1. Al4CeGe2Ir (P4/mmm): r²SCAN net spin moment 0.1 μB/atom
2. Li2MnO6Te (R3), UUD spin structure: GAM highest spin moment of any atom 2.984 μ_B, energy relative to the ferromagnetically initialized state 11.74 meV per Mn atom